Calculated properties

rhombohedral Ni2CoGaO6 (R3), under biaxial strain of +3% in the (0001) plane by r2SCAN meta-GGA → ε_zz (z normal to the (0001) plane) -2.660 %
rhombohedral CS14 (R-3m), under biaxial strain of -1.5% in the (0001) plane by HSE06+D3 → ε_zz (z normal to the (0001) plane) 1.009 %
Ti3Re8Al (P3m1), +3% biaxial strain in the (0001) plane by r2SCAN meta-GGA → ε_zz (z normal to the (0001) plane) -2.763 %
YAuO2 (P63/mmc), +0.5% biaxial strain in the (0001) plane by DFT (PBEsol) → ε_zz (z normal to the (0001) plane) -0.341 %
WNb2S4Se2 (P3m1), +3% biaxial strain in the (0001) plane by r2SCAN+D3(BJ) → ε_zz (z normal to the (0001) plane) -0.936 %
In4Ga2Te3Se3 (P3m1), +1.2% biaxial strain in the (0001) plane by HSE06+D3 → ε_zz (z normal to the (0001) plane) -0.906 %
Zr5Si4 (R-3m), +2.25% biaxial strain in the (0001) plane by r2SCAN meta-GGA → ε_zz (z normal to the (0001) plane) -3.325 %
SnGe4Si7 (P3m1), -1.5% biaxial strain in the (0001) plane by r2SCAN meta-GGA → ε_zz (z normal to the (0001) plane) 0.660 %
hexagonal Co5Al (P-62m), under biaxial strain of +2% in the (0001) plane by DFT (PBEsol) → ε_zz (z normal to the (0001) plane) -1.187 %
trigonal Li2MoF6 (P312), under biaxial strain of -1.5% in the (0001) plane by r2SCAN meta-GGA → ε_zz (z normal to the (0001) plane) 2.071 %
rhombohedral P, under biaxial strain of -3% in the (0001) plane by r2SCAN+D3(BJ) → ε_zz (z normal to the (0001) plane) 2.650 %
hexagonal LiAgC2 (P-6m2), under biaxial strain of -1.5% in the (0001) plane by HSE06 hybrid DFT → ε_zz (z normal to the (0001) plane) 0.017 %